Simulation summary

compound; symmetry; system; functional; remark; A_iso(³³S) [MHz]; b(³³S) [A∥ = a + 2b] [MHz]
alpha-quartz SiO₂; P3₂21, trigonal; (Ga_{Si} + S_{O}) complex, charge 0, spin 1/2, about C1 symmetry, nucleus: S with 1 Si at 2.12 Å and 1 Ga at 2.34 Å, part of the defect and with the most spin; HSE06; the isotropic part lacks core polarization; 20.0; 82.9
diamond-cubic Ge; -; (S_{Ge} + Oᵢ) complex, at the measured lattice, charge +1, spin 1/2, about C1 symmetry, nucleus: S with 3 Ge at 2.34 to 2.47 Å, part of the defect, 2.88 Å from the atom with the most spin; r²SCAN on HSE06 geometries; the isotropic part lacks core polarization; 169; 4.19
hexagonal GaN; -; (Mn_{Ga} + S_{N}) complex, charge 0, spin 5/2, about Cs symmetry, nucleus: S with 3 Ga at 2.23 to 2.25 Å and 1 Mn at 2.33 Å, part of the defect, 2.33 Å from the atom with the most spin; DD-PBE0 on HSE06 geometries; the isotropic part lacks core polarization; 6.15; 0.74